First-principles data

Mg4Se3S in R3m by PET-MAD-S 1.6 (machine-learned potential) → elastic Debye temperature 187.6 K
NbB4 in C2/m by DFT (PBEsol) → elastic Debye temperature 993.5 K
CrCoNiPt in Pmmm by PET-OMat-S (machine-learned potential) → elastic Debye temperature 426.2 K
Ti2Rh2ZnCu in C2/m by PET-OMat-S (machine-learned potential) → elastic Debye temperature 339.8 K
ZrAuGa in Pnma by DFT (PBEsol) → elastic Debye temperature 326.4 K
Ba3Al2GeSi in Imm2 by DFT (PBEsol) → elastic Debye temperature 232.6 K
HfTiTe3 in P21/m by PET-OMat-S (machine-learned potential) → elastic Debye temperature 214.9 K
ScInN2 in Pmc21 by GAM → elastic Debye temperature 424.5 K